formula	symmetry	method	E<sub>form</sub> [eV per atom]
GeSi<sub>3</sub>Ti<sub>2</sub>	C2	DFT (r2SCAN)	-0.5